Computed values

Within DFT-PBEsol, HfMoO4 (space group I41/amd) is found to have a lowest ω_opt(Γ) (< 0 if imaginary) of -87.35 1/cm. Within optB88-vdW, a sheet of Ti2VSe6 (space group C2/m) (2 layers) is found to have a magnetic moment of 0.14 Bohr magnetons per atom. A neutral vanadium antisite on the Pd site (site 3 of 4) in YV₂Pd₉ (space group #123) (simulation box of 24 atoms) was studied in DFT-PBEsol (remark: doubtful: the cell, or its vacuum, may be too small for this result), where its mean outward relaxation of the nearest neighbours around the defect equals -0.025 Å. Within PBEsol+SOC, PrFeSi (space group #129) is found to have a N(E) within ~0.2 eV of EF of 2.357 states/eV per atom, a max. atomic spin moment ms of 1.818 μ_B and a maximum magnitude of the site-projected orbital moment of 1.194 μ_B. ordered HfSi₀.₅Ge₀.₅O₄ (space group #119) was studied in DFT-PBEsol, where its largest normal-mode wavenumber at the simulation cell's Brillouin-zone center equals 978.2 1/cm and its excess enthalpy over a mechanical mixture of I41/amd HfSiO₄ and I41/amd HfGeO₄ equals 6.352 meV per atom. InBiTe₂ (space group #160) was studied in DFT-PBEsol, where its E_form equals -0.19 eV per atom. Nb2CrRu (space group P4/mmm) was studied in MACE-MPA-0 (machine-learned potential) (remark: without LO-TO splitting), where its ω_max(Γ) equals 268 1/cm. A neutral missing P atom (site 5 of 5) in Ga₆AlP₅As₂ (space group #8) (simulation box of 42 atoms) was studied in DFT (LDA), where its calculated largest gap near EF equals 0.687 eV and its calculated energy gap between occupied and unoccupied states equals 0.000 eV.